Simulation summary

- K2H2AlOF5 (Cmcm), Ge substituting for Al, 1 in 4: SCAN+rVV10 net μ_spin per cell 1 Bohr magnetons, max. atomic spin moment ms 0.412 Bohr magnetons
- SrInAlTe4 (P4/nbm, No. 125): DFT (PBEsol) orientationally averaged effective hole mass (harmonic average) 0.542 m0
- TiTa4Mo5 (P4/mmm), (101) surface, 9.4 Å film: DFT (PBEsol) (remark: doubtful) density of states within about 0.2 eV of the Fermi energy 0.923 states/eV per atom
- BaMgSi (Pnma, No. 62): DFT (r2SCAN) calculated widest band gap in the vicinity of the Fermi level 0.282 eV, calculated energy gap between occupied and unoccupied states 0.282 eV
- HT-TiPtGe (Pnma, No. 62), (001)-oriented surface, 11.2 Å film: hybrid DFT (HSE06) calculated Eg 0.00 eV
- Mo3Ru2Ni (P-6m2, No. 187), (11-20)-oriented surface, 4.1 Å film: DFT (PBEsol) workfunction 4.25 eV
- Sc3Ru2Co (P4/mmm), (101) surface, 11.9 Å film: vdW-DF3-opt1 (remark: doubtful: it includes the strain energy of another functional's geometry) surface energy per unit area 2.37 J/m^2
- TaRh4 (I4/mmm, No. 139): PET-OMat-S (machine-learned potential) single-crystal elastic constant C44 136.5 GPa, ν_VRH 0.294, longitudinal wave speed cL in a polycrystal 5.343 km/s, vt (polycrystal) 2.888 km/s, Debye temperature (elastic) 390.5 K
- Mg5Se2S2Te (Cm, No. 8): hybrid DFT (HSE06) atomic volume 20.3 Å³/atom
- 3R beta-CuCNS, Ru at the Cu position (Ru_Cu), 1 in 8: r2SCAN+rVV10 substitution energy 2.34 eV
- WSnS4 (Cm, No. 8): rVV10 density of states within about 0.4 eV of the Fermi energy 0.386 states/eV per atom
- Al4CN2O (I-42m, No. 121), Si at the C position (Si_C), 1 in 5: r2SCAN+D3(BJ)-ATM calculated widest band gap in the vicinity of the Fermi level 1.641 eV, calculated energy gap between occupied and unoccupied states 1.641 eV